Calculated properties

Q: What does RPBE//rev-vdW-DF2 give for CH3/Ni(111) (0.85 nm² cell) (remark: not checked against measurements; the surface itself rearranges; a forced packing, past saturation)?
A: The mean adsorption energy per adsorbate (negative if bound) (11.8 per nm²) is -0.62 eV.

Task: estimate the LAK on r2SCAN geometries result for a Zn atom (bonded to 5 O; 2.68 Å from the defect) at interstitial H (charge -1; as a hydroxyl; nearest metals Zn at 2.5 Å, Ga at 2.6 Å, Ga at 2.6 Å, Zn at 2.7 Å and In at 3.0 Å) in InGaZnO4 with an amorphous structure (remark: such values missed their lab check; a learned potential made the glass; it may ionize in a larger cell; metals trap two of the electrons, and in HSE06 such forms are almost never as stable as charge +1; includes a lasting rearrangement of the glass).
Answer: quadrupole coupling C_Q of ⁶⁷Zn 16.8 MHz

Q: What does DFT (PBEsol) give for ZrB2 (space group P6/mmm) (AlB2-type structure, in shear on (0001) along [2-1-10], other stresses relaxed)?
A: The true shear stress (at 1.4% shear strain) is 3.73 GPa, the true shear stress (at 3.5% shear strain) is 9.26 GPa, the true shear stress (at 7% shear strain) is 18.0 GPa, the true shear stress (at 10.5% shear strain) is 26.0 GPa, the true shear stress (at 14% shear strain) is 32.7 GPa and the true shear stress (at 17.5% shear strain) is 38.0 GPa.

Task: estimate the ωB97M-V/SMD//B3LYP-D4 result for the intermediate in the aqueous cleavage of the B-O bond of [B(OH)F2-OSiH3]⁻ (a cluster model of borosilicate glass) by OH⁻ (3 further explicit waters, etchant at 1 mol/L, dissociative path; at this point: with the bond broken and nothing in its place) (remark: continuum solvation is poor at so high a charge).
Answer: intrinsic atomic orbital charge on the central B 1.05 e and intrinsic atomic orbital charge on the leaving O -1.05 e